Calculated properties

crystal, space group, functional, remark, result
ScPO4, P2/c, DFT-r2SCAN, doubtful, electron effective mass m* 1.26 m0
In3BAs3Sb, "Pmm2, No. 25", DFT-HSE06, -, V/N 25.5 Å³/atom